First-principles data

When Se substituting for B in Nb3B2 (space group P4/mbm) (1 in 12) is calculated with TM (remark: doubtful: it includes the strain energy of another functional's geometry), the substitutional energy is 1.41 eV.

When a BeP2Rb4(11-20) slab (space group #166) (8.6 Å thick film) is calculated with PBEsol, the valence band maximum below the vacuum level is 2.55 eV.

We ran r2SCAN on an As4CdGeIn2(100) slab (space group #121) (6.0 Å thick film) and found that its E_surf is 0.82 J m⁻².

When AlIn2NP2 (space group #44) is calculated with r2SCAN, the ΔHf is -0.36 eV per atom.

We ran PBEsol on rhenium on the indium site in In2Pt (space group #225) (1 of 16 replaced) and found that its D(E) averaged from about 0.4 eV below to about 0.4 eV above EF is 0.482 states/eV per atom.

When a neutral titanium monovacancy in AgAl2Ti (space group #123) (vs. pure elements, 32 atoms/cell) is calculated with PET-OMat-S (machine-learned potential), the formation energy E_f is 2.04 eV.

We ran r2SCAN+D3(BJ)-ATM on aluminum on the zinc site in Mg2O4SnZn (space group #25) (1 of 4 replaced) and found that its substitutional energy is -1.79 eV.

We ran r2SCAN on an AgBiCl6Cs(100) slab (space group #5) (3.6 Å thick film) and found that its E_surf is 0.17 J m⁻².